First-principles data

With DFT-PBEsol, we obtain for Mg5InGa (P4/mmm, no. 123) an incompressibility of 44 GPa. Calculations on KSi4(SeH)3Se7 (P-1) with r²SCAN+rVV10 yield an incompressibility of 10 GPa. Calculations on Sr2I3Br (Pmc2_1, no. 26) with r²SCAN+rVV10 yield an incompressibility of 21 GPa. With DFT-r2SCAN, we obtain for La4Ti3O12 (R-3) an incompressibility of 165 GPa. With DFT-r2SCAN, we obtain for FrUTaO6 (P2_1, no. 4) (NM calculation) an incompressibility of 88 GPa. Calculations on RbLiO (P21/m) with r²SCAN+rVV10 yield an incompressibility of 30 GPa. With r²SCAN+rVV10, we obtain for KBa2NbS4F2 (P-1, no. 2) an incompressibility of 26 GPa. Calculations on KNa2TaO4 (P2/c) with DFT-r2SCAN yield an incompressibility of 54 GPa. With DFT-r2SCAN, we obtain for GdCo4B4 (P4_2/n, no. 86) an incompressibility of 226 GPa. Calculations on Na2NiF5 (P4/m, no. 83) with r²SCAN+U yield an incompressibility of 26 GPa. With DFT-r2SCAN, we obtain for Cd(IO3)2 (cadmium iodate) (P2_1, no. 4) an incompressibility of 28 GPa. With DFT-r2SCAN, we obtain for β-bismuth tantalate an incompressibility of 102 GPa. Calculations on PrPd5Al2 (I4/mmm, no. 139) with DFT-r2SCAN yield an incompressibility of 137 GPa. With DFT-r2SCAN, we obtain for KNaRh2O4 (P2/m) an incompressibility of 132 GPa. With DFT-r2SCAN, we obtain for SrLaNi4P4 (Cmmm, no. 65) an incompressibility of 94 GPa. With r²SCAN+rVV10, we obtain for Na2MgGeS4 (Pc) an incompressibility of 27 GPa. With r²SCAN+rVV10, we obtain for LiSrCuI4 (Pnma) an incompressibility of 23 GPa. With DFT-r2SCAN, we obtain for AgSbO3 (silver antimonate) (R-3c, no. 167) an incompressibility of 179 GPa. With DFT-r2SCAN, we obtain for NaCaTi2SiO6(PO4) (C2, no. 5) an incompressibility of 118 GPa. With DFT-r2SCAN, we obtain for Be2Th3Si2O4 (I4/mmm, no. 139) an incompressibility of 135 GPa. With DFT-PBEsol, we obtain for ScWC2 (P6_3/m, no. 176) an incompressibility of 265 GPa. With DFT-r2SCAN, we obtain for KAlSiS4 (I-4, no. 82) an incompressibility of 28 GPa. With DFT-r2SCAN, we obtain for CaIn2P2 (P6_3/mmc, no. 194) an incompressibility of 60 GPa. Calculations on Yb3Ag11 (Amm2, no. 38) with DFT-r2SCAN yield an incompressibility of 68 GPa.